Computed values

With BEEF-vdW on rescaled rev-vdW-DF2 geometries, we obtain for As in place of one Ni atom 0.3 Å below the Ni/Si-terminated NiSi(111) surface (axes b < a < c, As relaxes off the site) (remark: the same calculation in rev-vdW-DF2 missed its lab check on pure metals) an E_sub (As from AsH3(g) − 3/2 H2(g), Ni to FM bulk Ni) of -0.36 eV.
Calculations on a single sulfur solute atom on a substitutional site 4.3 Å below the (111) surface of rhodium with RPBE on rescaled rev-vdW-DF2 geometries (remark: the same calculation in rev-vdW-DF2 missed its lab check on pure metals) yield a S_Rh defect formation energy with chemical potentials from gas-phase H2S minus H2 for S and the elemental solid for Rh of 1.54 eV.
Calculations on a single In-for-Si substitution in the terminating Si plane of PtSi(011) (indices refer to a cell with b < a < c) with rev-vdW-DF2 (remark: this method missed its lab check on pure metals) yield a ΔE for host + InH3(g) → host with In in place of one Si + 3/2 H2(g) + Si(s) of -2.43 eV and a segregation energy relative to the equivalent site 5.1 Å below the surface (negative if this site is favored) of -0.98 eV.
With rev-vdW-DF2, we obtain for In_Co in CoAl(110) (Al/Co-terminated, site depth 4.1 Å) (remark: this method missed its lab check on pure metals) an E_sub (In from InH3(g) − 3/2 H2(g), Co to FM bulk Co) of 1.50 eV.
With r2SCAN+rVV10 on rescaled rev-vdW-DF2 geometries, we obtain for In in place of one Si atom 4.4 Å below the Si-terminated tetragonal WSi2(112) surface (remark: the same calculation in rev-vdW-DF2 missed its lab check on pure metals) a ΔE for host + InH3(g) → host with In in place of one Si + 3/2 H2(g) + Si(s) of 0.33 eV.
Calculations on Mo in place of one Cu atom 1.8 Å below the Cu(100) surface with RPBE on rescaled rev-vdW-DF2 geometries (remark: the same calculation in rev-vdW-DF2 missed its lab check on pure metals) yield a substitutional formation energy E_form (Mo supplied by solid molybdenum, Cu removed to solid copper) of 1.71 eV and a segregation energy relative to the equivalent site 5.4 Å below the surface (negative if this site is favored) of 0.01 eV.
With RPBE on rescaled rev-vdW-DF2 geometries, we obtain for a single Zn-for-Si substitution in the terminating Si plane of TaSi2(10-12) (remark: the same calculation in rev-vdW-DF2 missed its lab check on pure metals) a substitutional formation energy E_form (Zn supplied by solid zinc, Si removed to solid silicon) of 1.04 eV and a segregation energy relative to the equivalent site 4.2 Å below the surface (negative if this site is favored) of -0.01 eV.
With BEEF-vdW on rescaled rev-vdW-DF2 geometries, we obtain for Ge in place of one Al atom 2.3 Å below the Al-terminated θ-CuAl2(001) surface (remark: the same calculation in rev-vdW-DF2 missed its lab check on pure metals) a substitutional formation energy E_form (Ge supplied by solid germanium, Al removed to solid aluminum) of 0.56 eV.
With BEEF-vdW on rescaled rev-vdW-DF2 geometries, we obtain for Al/Sc-terminated Al3Sc(111) with one outermost Al atom replaced by As (remark: the same calculation in rev-vdW-DF2 missed its lab check on pure metals; run without spin, though it may be magnetic) a ΔE for host + AsH3(g) → host with As in place of one Al + 3/2 H2(g) + Al(s) of -1.61 eV and a segregation energy relative to the equivalent site 4.9 Å below the surface (negative if this site is favored) of -0.99 eV.
Calculations on Si/Ti-terminated Ti5Si3(0001) with one outermost Si atom replaced by Al with RPBE on rescaled rev-vdW-DF2 geometries (remark: the same calculation in rev-vdW-DF2 missed its lab check on pure metals) yield a substitutional formation energy E_form (Al supplied by solid aluminum, Si removed to solid silicon) of 1.31 eV and a segregation energy relative to the equivalent site 5.1 Å below the surface (negative if this site is favored) of 0.04 eV.
Calculations on substitutional N at the Al site 4.4 Å below the Al/Ir-terminated IrAl(110) surface (N does not stay on-site when relaxed) with BEEF-vdW on rescaled rev-vdW-DF2 geometries (remark: the same calculation in rev-vdW-DF2 missed its lab check on pure metals) yield a ΔE for host + NH3(g) → host with N in place of one Al + 3/2 H2(g) + Al(s) of 6.13 eV.
With rev-vdW-DF2, we obtain for the Si-terminated Mo3Si(110) surface with one Si atom at 3.2 Å depth replaced by In (remark: this method missed its lab check on pure metals) a ΔE for host + InH3(g) → host with In in place of one Si + 3/2 H2(g) + Si(s) of -0.07 eV.
With r2SCAN+rVV10 on rescaled rev-vdW-DF2 geometries, we obtain for S in place of one Ru atom 3.0 Å below the Ru(10-10) surface (remark: the same calculation in rev-vdW-DF2 missed its lab check on pure metals) a S_Ru defect formation energy with chemical potentials from gas-phase H2S minus H2 for S and the elemental solid for Ru of 2.11 eV and a segregation energy relative to the equivalent site 4.6 Å below the surface (negative if this site is favored) of -0.01 eV.
With RPBE on rescaled rev-vdW-DF2 geometries, we obtain for Al substituting for one Ru atom at a depth of 4.3 Å in Al-terminated RuAl(100) (remark: the same calculation in rev-vdW-DF2 missed its lab check on pure metals) a substitutional formation energy E_form (Al supplied by solid aluminum, Ru removed to solid ruthenium) of 0.17 eV.
Calculations on S_Si in CoSi(100) (Co/Si-terminated, site depth 3.0 Å) with BEEF-vdW on rescaled rev-vdW-DF2 geometries (remark: the same calculation in rev-vdW-DF2 missed its lab check on pure metals; the clean slab may be magnetic) yield a S_Si defect formation energy with chemical potentials from gas-phase H2S minus H2 for S and the elemental solid for Si of 2.01 eV.
Calculations on substitutional Pt at the Mo site 4.6 Å below the Mo/Si-terminated (110) surface of tetragonal MoSi2 with rev-vdW-DF2 (remark: this method missed its lab check on pure metals) yield a substitutional formation energy E_form (Pt supplied by solid platinum, Mo removed to solid molybdenum) of 1.80 eV.
With BEEF-vdW on rescaled rev-vdW-DF2 geometries, we obtain for the C54-TiSi2(111) slab with one Al atom substituted at the Ti site 1.0 Å below its Si-terminated surface (lattice parameters a < b < c) (remark: the same calculation in rev-vdW-DF2 missed its lab check on pure metals; the clean surface is partly reconstructed) a substitutional formation energy E_form (Al supplied by solid aluminum, Ti removed to solid titanium) of 1.85 eV and a segregation energy relative to the equivalent site 4.7 Å below the surface (negative if this site is favored) of -1.08 eV.
With RPBE on rescaled rev-vdW-DF2 geometries, we obtain for a single chlorine solute atom on a substitutional site 4.4 Å below the (110) surface of molybdenum (remark: the same calculation in rev-vdW-DF2 missed its lab check on pure metals) an E_f(Cl_Mo) vs. HCl(g) − 0.5 H2(g) and solid Mo of 4.24 eV.
Calculations on C in place of one Pd atom 3.9 Å below the Pd(100) surface (C relaxes off the site) with rev-vdW-DF2 (remark: this method missed its lab check on pure metals) yield a substitution energy E_subst with CH4 gas minus 2 H2 as the C source and solid Pd as the Pd sink of 2.49 eV.
Calculations on substitutional ruthenium on an tantalum site in a-Ta36Si14N50 (averaged over sites) with r2SCAN meta-GGA (remark: not checked against measurements; a learned potential made the glass; only 1 site gave a value) yield an E_sub (vs. bulk Ru and bulk Ta) of 0.80 eV.
With RPBE on r2SCAN geometries, we obtain for Sb on Ta's site in amorphous TaN (mean over sites) (remark: not checked against measurements; a learned potential made the glass) an E_sub (vs. bulk Sb and bulk Ta) of 3.90 eV.
With rev-vdW-DF2, we obtain for the Si-terminated IrSi(011) surface with one Si atom at 1.5 Å depth replaced by Ru (indices refer to a cell with b < a < c) (remark: this method missed its lab check on pure metals; a whole plane shifted sideways, so it may depend on the slab's size) a substitutional formation energy E_form (Ru supplied by solid ruthenium, Si removed to solid silicon) of 2.76 eV.
Calculations on the Al-terminated Al3Ta(110) surface with one Al atom at 1.1 Å depth replaced by In with r2SCAN+rVV10 on rescaled rev-vdW-DF2 geometries (remark: the same calculation in rev-vdW-DF2 missed its lab check on pure metals) yield a ΔE for host + InH3(g) → host with In in place of one Al + 3/2 H2(g) + Al(s) of -1.27 eV and a segregation energy relative to the equivalent site 4.0 Å below the surface (negative if this site is favored) of -0.47 eV.
Calculations on Cu in place of one Co atom 4.0 Å below the ferromagnetic Co(0001) surface with r2SCAN+rVV10 on rescaled rev-vdW-DF2 geometries (remark: the same calculation in rev-vdW-DF2 missed its lab check on pure metals) yield a formation energy of substitutional Cu on the Co site, referenced to solid Cu and ferromagnetic solid Co of 0.49 eV.
Calculations on Si in place of one Al atom in the top plane of the Al-terminated γ-TiAl(110) surface (indices of the four-atom cell) with BEEF-vdW on rescaled rev-vdW-DF2 geometries (remark: the same calculation in rev-vdW-DF2 missed its lab check on pure metals) yield a substitutional formation energy E_form (Si supplied by solid silicon, Al removed to solid aluminum) of -0.40 eV and a segregation energy relative to the equivalent site 5.5 Å below the surface (negative if this site is favored) of -0.08 eV.
Calculations on germanium replacing one host atom in the outermost plane of the platinum (111) surface with BEEF-vdW on rescaled rev-vdW-DF2 geometries (remark: the same calculation in rev-vdW-DF2 missed its lab check on pure metals) yield a substitutional formation energy E_form (Ge supplied by solid germanium, Pt removed to solid platinum) of -1.31 eV and a segregation energy relative to the equivalent site 4.6 Å below the surface (negative if this site is favored) of -0.46 eV.
With BEEF-vdW on rescaled rev-vdW-DF2 geometries, we obtain for W in place of one N atom in the top plane of the N-terminated ε-TaN(10-11) surface (W does not stay on-site when relaxed) (remark: the same calculation in rev-vdW-DF2 missed its lab check on pure metals) a substitution energy (W taken from solid W, N returned to gaseous NH3 minus 3/2 H2) of 4.50 eV.
Calculations on the Al-terminated Al3Ti(110) surface with one Al atom at 5.4 Å depth replaced by Ta with BEEF-vdW on rescaled rev-vdW-DF2 geometries (remark: the same calculation in rev-vdW-DF2 missed its lab check on pure metals) yield a substitutional formation energy E_form (Ta supplied by solid tantalum, Al removed to solid aluminum) of 1.28 eV.
Calculations on a single molybdenum solute atom on a substitutional site 2.2 Å below the (110) surface of tungsten with rev-vdW-DF2 (remark: this method missed its lab check on pure metals) yield a substitutional formation energy E_form (Mo supplied by solid molybdenum, W removed to solid tungsten) of -0.04 eV and a segregation energy relative to the equivalent site 4.4 Å below the surface (negative if this site is favored) of -0.01 eV.
Calculations on substitutional Ti at the Al site 4.3 Å below the Al/Rh-terminated RhAl(110) surface with r2SCAN+rVV10 on rescaled rev-vdW-DF2 geometries (remark: the same calculation in rev-vdW-DF2 missed its lab check on pure metals) yield a substitutional formation energy E_form (Ti supplied by solid titanium, Al removed to solid aluminum) of 0.37 eV.
With RPBE on rescaled rev-vdW-DF2 geometries, we obtain for C substituting for one Si atom 2.1 Å beneath the Ru/Si-terminated (110) surface of CsCl-type RuSi (C does not stay on-site when relaxed) (remark: the same calculation in rev-vdW-DF2 missed its lab check on pure metals) a substitution energy E_subst with CH4 gas minus 2 H2 as the C source and solid Si as the Si sink of 4.40 eV and a segregation energy relative to the equivalent site 4.2 Å below the surface (negative if this site is favored) of 0.08 eV.
Calculations on As in place of one Si atom 4.5 Å below the Si-terminated CoSi2(111) surface with RPBE on rescaled rev-vdW-DF2 geometries (remark: the same calculation in rev-vdW-DF2 missed its lab check on pure metals; the thin clean slab is slightly more stable with its upper planes slid) yield a ΔE for host + AsH3(g) → host with As in place of one Si + 3/2 H2(g) + Si(s) of 0.45 eV and a segregation energy relative to the equivalent site 6.1 Å below the surface (negative if this site is favored) of 0.01 eV.